First-principles data

When BaBi₂ (#12) is calculated with HSE06 (remark: doubtful), the density of states N(E) averaged over approximately E_F ± 0.2 eV is 0.396 states/eV per atom.
We ran PBEsol on Pd₅AuSb (#123) and found that its mean atomic volume is 16.6 Å³ per atom.